We ran DFT-r2SCAN on perovskite NdRhO3 (Pnma) (at 600 K) and found that its cutoff frequency for 50% of the phonon heat transport is 72 1/cm and its cutoff frequency for 90% of the phonon heat transport is 220 1/cm. When MgInCrO4 (P4122, no. 91) (at T = 600 K) is calculated with r2SCAN+U, the cutoff frequency for 50% of the phonon heat transport is 59 1/cm and the cutoff frequency for 90% of the phonon heat transport is 112 1/cm. When LiPr2OsO6 (P21/c) (at 300 K) is calculated with DFT-r2SCAN, the cutoff frequency for 50% of the phonon heat transport is 51 1/cm and the cutoff frequency for 90% of the phonon heat transport is 125 1/cm. When copper magnesium tin selenide (Cu2MgSnSe4) (P-42m, no. 111) (at T = 300 K) is calculated with DFT-r2SCAN, the cutoff frequency for 50% of the phonon heat transport is 31 1/cm and the cutoff frequency for 90% of the phonon heat transport is 69 1/cm. When Y2TiVO6 (P21/c, no. 14) (at T = 600 K) is calculated with r2SCAN+U, the cutoff frequency for 50% of the phonon heat transport is 64 1/cm and the cutoff frequency for 90% of the phonon heat transport is 249 1/cm. When GeS2 (P42/nmc) (at 600 K) is calculated with r2SCAN+rVV10, the cutoff frequency for 50% of the phonon heat transport is 78 1/cm and the cutoff frequency for 90% of the phonon heat transport is 148 1/cm. When Sr2FeF6 (P21/c) (at 300 K) is calculated with r2SCAN+U, the cutoff frequency for 50% of the phonon heat transport is 44 1/cm and the cutoff frequency for 90% of the phonon heat transport is 151 1/cm. When Bi2NiGaO6 (R3) (at 600 K) is calculated with r2SCAN+U, the cutoff frequency for 50% of the phonon heat transport is 43 1/cm and the cutoff frequency for 90% of the phonon heat transport is 114 1/cm. We ran DFT-r2SCAN on Zr2ON2 (I4/mmm) (at 300 K) and found that its cutoff frequency for 50% of the phonon heat transport is 62 1/cm and its cutoff frequency for 90% of the phonon heat transport is 275 1/cm. When KNaPrTaO5 (P4/nmm, no. 129) (at T = 300 K) is calculated with DFT-r2SCAN, the cutoff frequency for 50% of the phonon heat transport is 46 1/cm and the cutoff frequency for 90% of the phonon heat transport is 268 1/cm. We ran r2SCAN+U on Sr3AcMn2O8 (Amm2) (at 600 K) and found that its cutoff frequency for 50% of the phonon heat transport is 66 1/cm and its cutoff frequency for 90% of the phonon heat transport is 420 1/cm. When MoPt (Pmma) (at 300 K) is calculated with DFT-r2SCAN, the cutoff frequency for 50% of the phonon heat transport is 113 1/cm and the cutoff frequency for 90% of the phonon heat transport is 181 1/cm. When BiGaCrO6 (P42nm) (at 300 K) is calculated with DFT-r2SCAN, the cutoff frequency for 50% of the phonon heat transport is 68 1/cm and the cutoff frequency for 90% of the phonon heat transport is 179 1/cm. We ran r2SCAN+U on BaMnAsO6 (P312) (at 300 K) and found that its cutoff frequency for 50% of the phonon heat transport is 60 1/cm and its cutoff frequency for 90% of the phonon heat transport is 158 1/cm. We ran r2SCAN+U on ScCrO3 (Pnma) (at 300 K) and found that its cutoff frequency for 50% of the phonon heat transport is 92 1/cm and its cutoff frequency for 90% of the phonon heat transport is 329 1/cm. We ran DFT-r2SCAN on yttrium oxyselenide (Y2O2Se) (P-3m1, no. 164) (at T = 300 K) and found that its cutoff frequency for 50% of the phonon heat transport is 95 1/cm and its cutoff frequency for 90% of the phonon heat transport is 154 1/cm.